{"formula": "GaInO4Zn", "sg": "P2/m, No. 10", "case": "manganese substituting for gallium (MnGa), Ga and Zn ordered in rows, charge +1, spin 3/2, about Cs symmetry, nucleus: Ga with 4 O at 1.88 to 1.90 Å, 3.15 Å from the atom with the most spin", "xc": "PBEsol on HSE06 geometries", "⁶⁹Ga nuclear quadrupole coupling eQV_zz/h [MHz]": -7.97, "Voronoi atomic spin population ρ [electrons]": 0.007}
{"formula": "trimethyl(pyrrolidino)silane adsorbed on α-cristobalite SiO2(101) with 2.4 OSiMe3 and 2.4 OH per nm²", "case": "molecularly adsorbed at 0.61 per nm²", "xc": "r2SCAN+rVV10", "remark": "distant slab atoms move, so it may depend on the cell's size; one of several forms of this termination", "shortest nonbonded H···O distance between adsorbate H and surface O [Å]": 2.48, "largest adsorption-induced change in Si-C bond length [Å]": 0.011}
{"formula": "normal O site near the interface of an amorphous Al2O3 film on amorphous InGa3Zn2O8", "case": "6.3 Å into the amorphous InGa3Zn2O8 from interface 1, total charge +1, reaction: O-H → H on another O, sought towards the channel's middle", "xc": "r2SCAN + harmonic transition-state theory", "remark": "one path at one site in one model; only H's modes are counted; no tunnelling; not checked against measurements", "factor by which the forward reaction is faster with hydrogen than with deuterium at 125 °C": 3.5, "factor by which the forward reaction is faster with hydrogen than with deuterium at 400 °C": 2.3, "kinetic isotope effect on the reverse rate constant, kH/kD, at 125 °C": 3.4, "kinetic isotope effect on the reverse rate constant, kH/kD, at 400 °C": 2.3}
{"formula": "o-HfO2", "sg": "Pca21, No. 29", "case": "complex of interstitial hydrogen and aluminum substituting for hafnium (H_i–Al_Hf), most favourable atomic arrangement for each defect charge", "xc": "r2SCAN", "remark": "not checked against measurements", "(2-/0) thermodynamic transition level above the valence band edge [eV]": 3.62, "pressure dependence of the (0/-2) level above EV, d(ET − EV)/dP [meV/GPa]": 9, "pressure coefficient of the (0/-2) transition level relative to the conduction band, as depth below the CBM [meV/GPa]": 2}